Simulation summary

Task: estimate the PBEsol+SOC result for monoclinic K₂H₂Se (C2/c).
Answer: enthalpy of formation -0.66 eV atom⁻¹

Task: estimate the vdW-DF3-opt2 result for RbLiWO4 (I-4).
Answer: conduction-band effective mass 0.68 m₀

Q: What does PBEsol give for tetragonal Ir₂ZnGe (P4/mmm)?
A: The single-crystal elastic constant C33 is 277.8 GPa, the single-crystal elastic constant C44 is 64.78 GPa, the orientationally averaged unscreened plasma frequency is 4.951 eV, the basal-plane Drude plasma energy ħω_p is 5.204 eV, the c-axis Drude plasma frequency is 4.404 eV and the mean ρ_0 × λ over crystal directions is 17.24 10⁻¹⁶ Ω m².

Task: estimate the r²SCAN result for trigonal CsSrInBr₆ (P312).
Answer: volume per atom 43.2 Å³ per atom

Task: estimate the PBEsol result for tetragonal TiAuIn₂ (P4/mmm) (uniaxial [001] strain of -1.2%).
Answer: volume per atom 18.6 Å³ per atom

Task: estimate the PBEsol result for orthorhombic InGa₃PAs₃ (Amm2).
Answer: enthalpy of formation -0.27 eV atom⁻¹

Task: estimate the PET-OMat-S (machine-learned potential) result for rhombohedral Mg₂Sn₃ (R3̄m) (at the lattice parameters of Mg₂In₃).
Answer: min. optical phonon freq. at Γ (imag. as negative) 16.19 cm⁻¹

Q: What does r²SCAN give for tetragonal NiCuAl₂ (I4̄m2)?
A: The a-axis lattice constant is 3.590 angstrom, the unit cell dimension c is 7.699 angstrom, the density is 5.898 g/cm³ and the mean NN distance is 2.538 angstrom.